DFT results

Within Boltzmann equation in r²SCAN+U, MgFeGe2O6 [C2/c] (temperature: 300) (remark: without scattering by spins) is found to have an average lattice thermal conductivity at 300 K (r2SCAN+U) of 8.82 W/m·K, a lowest directional κ_L at 300 K (r2SCAN+U, phonon BTE) of 6.85 W/m·K and a r2SCAN+U Boltzmann-transport phonon thermal conductivity anisotropy factor (highest/lowest direction) at T = 300 K of 1.81.
Within Boltzmann equation in r²SCAN+U, LaMoO3 [Pnma] (temperature: 300) (remark: without scattering by spins) is found to have an average lattice thermal conductivity at 300 K (r2SCAN+U) of 5.23 W/m·K, a lowest directional κ_L at 300 K (r2SCAN+U, phonon BTE) of 5.02 W/m·K and a r2SCAN+U Boltzmann-transport phonon thermal conductivity anisotropy factor (highest/lowest direction) at T = 300 K of 1.07.
Ca2TaMoO6 [P21/c] (temperature: 300) was studied in Boltzmann equation in r²SCAN+U (remark: without scattering by spins), where its average lattice thermal conductivity at 300 K (r2SCAN+U) equals 6.30 W/m·K, its lowest directional κ_L at 300 K (r2SCAN+U, phonon BTE) equals 6.12 W/m·K and its r2SCAN+U Boltzmann-transport phonon thermal conductivity anisotropy factor (highest/lowest direction) at T = 300 K equals 1.07.
LuCuO2 [R-3m] (temperature: 300) was studied in Boltzmann equation in r²SCAN+U, where its average lattice thermal conductivity at 300 K (r2SCAN+U) equals 22.1 W/m·K, its lowest directional κ_L at 300 K (r2SCAN+U, phonon BTE) equals 20.71 W/m·K, its r2SCAN+U Boltzmann-transport phonon thermal conductivity anisotropy factor (highest/lowest direction) at T = 300 K equals 1.20, its mean phonon Γ/ω at 300 K (r2SCAN+U BTE) equals 1.40 % and its wave-like tunneling fraction of the lattice thermal conductivity at 300 K from the Boltzmann transport equation with r2SCAN+U equals 0.00 %.
Within Boltzmann equation in r²SCAN+U, ScV2O6 [Cm] (temperature: 300) (remark: without scattering by spins) is found to have an average lattice thermal conductivity at 300 K (r2SCAN+U) of 3.71 W/m·K, a lowest directional κ_L at 300 K (r2SCAN+U, phonon BTE) of 2.49 W/m·K and a r2SCAN+U Boltzmann-transport phonon thermal conductivity anisotropy factor (highest/lowest direction) at T = 300 K of 1.86.